First-principles data

[PET-OMAD-S (machine-learned potential)] Cd2Zn4S3Te3 [P3m1]: bulk modulus B = 54 GPa
[PBEsol] trigonal Ni2Ga2Sn [P-3m1, #164]: bulk modulus B = 120 GPa
[PET-OMat-S (machine-learned potential)] orthorhombic LaGaSe2 [Pmc2_1, #26]: bulk modulus B = 56 GPa
[rVV10] triclinic Au4Se4Br3Cl [P1, #1]: bulk modulus B = 24 GPa
[HSE06+D3(BJ)] trigonal HfNbSe2Te2 [P-3m1, #164]: bulk modulus B = 46 GPa
[GFN1-xTB (tight binding)] trigonal In6NP2As3 [P3m1, #156]: bulk modulus B = 58 GPa
[PBEsol] orthorhombic SrCaSn2O6 [Amm2, #38]: bulk modulus B = 136 GPa
[PBEsol] orthorhombic Al3B2As5 [Imm2, #44]: bulk modulus B = 88 GPa
[PET-OMAD-S (machine-learned potential)] monoclinic Cd2Zn2Se3Te [Pm, #6]: bulk modulus B = 52 GPa
[PET-OMat-S (machine-learned potential)] tetragonal Co2VSi2 [I4/mmm, #139]: bulk modulus B = 188 GPa
[PET-OMat-S (machine-learned potential)] tetragonal Hf2ZrNbN4 [P4mm, #99]: bulk modulus B = 255 GPa
[PBEsol] tetragonal KCaAs [P4/nmm, #129]: bulk modulus B = 23 GPa
[HISS+SOC] monoclinic Sr2Zn3CdO6 [C2, #5]: bulk modulus B = 129 GPa
[PET-OMat-S (machine-learned potential)] tetragonal Hf2TiRh [P4/mmm, #123]: bulk modulus B = 132 GPa
[PBEsol] Au2AgCu [Cmmm]: bulk modulus B = 158 GPa
[PBEsol] monoclinic MgZn3S2Te2 [C2, #5]: bulk modulus B = 57 GPa
[r2SCAN] monoclinic AgSbO3 [C2/m, #12]: bulk modulus B = 101 GPa
[PBEsol] RbNaHgF6 [P312] (remark: doubtful: the cell is unstable against strain in DFT): bulk modulus B = 21 GPa
[MACE-MPA-0 (machine-learned potential)] tetragonal NbV2Rh3 [P4/mmm, #123]: bulk modulus B = 223 GPa
[PBEsol] tetragonal Ti2SiSb3 [P-4m2, #115]: bulk modulus B = 106 GPa
[PBEsol] trigonal GaAl2As2Sb [P3m1, #156]: bulk modulus B = 63 GPa
[PET-OMAD-S (machine-learned potential)] orthorhombic TiW2C2 [Immm, #71]: bulk modulus B = 224 GPa
[optPBE-vdW] orthorhombic MgSbAs [Pna2_1, #33]: bulk modulus B = 36 GPa
[HISS] tetragonal Sr2AgO4 [I4/mmm, #139]: bulk modulus B = 124 GPa